Simulation summary

* glassy InGaZnO$_4$, O atom (bonded to 2 In, 1 Ga and 1 Zn; 3.12 Å from the defect) at an O vacancy holding two H (charge +2; as one H on metal and a hydroxyl; the missing O was bonded to 1 Ga and 3 Zn; nearest metals Zn at 1.8 Å, Zn at 1.9 Å, Zn at 2.7 Å, Ga at 3.1 Å and In at 3.4 Å): HSE06 on r2SCAN geometries (remark: such values missed their lab check; a learned potential made the glass) quadrupole coupling C_Q of ¹⁷O -3.06 MHz